| Crystal | Symmetry | Functional | Result |
|---|---|---|---|
| monoclinic AgCuF6Sc | C2/c | r2SCAN shifted to the HSE06 gap | static index of refraction (electronic only) 1.55; ε∞ 2.41; n(589 nm) 1.58; optical birefringence (λ → ∞) 0.084; double refraction for 589 nm light 0.109; reciprocal dispersive power 22 |
| KCdPuBr6 | P-31c | r2SCAN+rVV10 shifted to the HSE06 gap | index of refraction at 589 nm for light polarized perpendicular to the c-axis 1.77; refractive index along the c axis at 589 nm 1.74 |